crystal	system	functional	r_F–Al (extra reactant–reactant bond) [Å]	F-Al Mayer bond order (extra bond between the reactants)	Hirshfeld fragment charge (first reactant) [e]
product complex of the vapor-phase ligand redistribution WO(CH3)2F2 + Al(CH3)3 → WO(CH3)3F + Al(CH3)2F	singlet state	ωB97X-V	1.82	0.58	-0.03